First-principles data

AmPt (Cmcm)
functional: DFT-r2SCAN
magnitude of the spin contribution to the americium magnetic moment in the presence of SOC: 6.04 μ_B
total spin moment (SOC included): 6.51 μB per formula unit

Co3(AsO4)2 (P21/c, #14)
functional: r2SCAN+U
elastic constant C46: 6.5 GPa